Task: estimate the DFT-HSE06 result for the orthorhombic In2TeMoO8 (010) surface (space group #65) (10.4 Å film).
Answer: electron affinity 5.29 eV

Task: estimate the DFT-PBEsol result for the orthorhombic potassium palladium sulfide K2PdS2 (010) surface (space group #36) (17.2 Å film).
Answer: electron affinity 2.89 eV

Q: What does DFT-PBEsol give for the monoclinic FeAsSe (110) surface (space group #14) (11.8 Å film) (remark: doubtful)?
A: The electron affinity is 4.80 eV.

Q: What does DFT-PBEsol give for the monoclinic In3Ga2AsSb4 (010) surface (space group #8) (4.4 Å film)?
A: The electron affinity is 3.79 eV.

Q: What does DFT-HSE06 give for the monoclinic Ge5S2SeTe2 (010) surface (space group #8) (5.9 Å film)?
A: The electron affinity is 4.43 eV.

Q: What does DFT-HSE06 give for the monoclinic B5As3Sb2 (100) surface (space group #5) (11.7 Å film)?
A: The electron affinity is 4.95 eV.

Q: What does BEEF-vdW give for the orthorhombic MgZn2S2Se (100) surface (space group #44) (3.9 Å film)?
A: The electron affinity is 3.63 eV.

Q: What does DFT-PBEsol give for the rhombohedral lutetium oxide Lu2O3 (0001) surface (space group #167) (4.9 Å film)?
A: The electron affinity is 1.47 eV.
In experiments on Lu2O3 (Ia-3), the electron affinity is 2 eV.

Task: estimate the DFT (LDA) result for an isolated sheet of rhombohedral Pt3TeS4Se (space group #146) (2 layers) (remark: doubtful).
Answer: electron affinity 4.32 eV

Task: estimate the DFT-HSE06 result for the (110) surface of TiSnS3Se (space group Imm2) (15.1 Å film).
Answer: electron affinity 5.38 eV

Task: estimate the DFT-r2SCAN result for the rh-In2O3 (0001) surface (9.7 Å film).
Answer: electron affinity 4.63 eV
When In2O3 (Ia-3) is measured, the electron affinity is 4.45 eV.

Task: estimate the r²SCAN+rVV10+SOC result for an isolated sheet of monoclinic calcium lead bromide Ca2PbBr6 (space group #12) (2 layers).
Answer: electron affinity 3.93 eV

Task: estimate the vdW-DF2 result for the trigonal Cd2ZnS2Te (11-20) surface (space group #156) (4.1 Å film).
Answer: electron affinity 4.12 eV

Q: What does optB88-vdW give for a sheet of ZrPt2Se5Te (space group Cm) (1 layer) (remark: doubtful)?
A: The electron affinity is 4.49 eV.

Q: What does HSEsol give for the orthorhombic perovskite CdSnO3 (100) surface (8.4 Å film)?
A: The electron affinity is 5.00 eV.

Q: What does DFT-HSE06 give for the (100) surface of NaNiO2 (space group Pmmn) (11.2 Å film) (remark: doubtful)?
A: The electron affinity is 3.41 eV.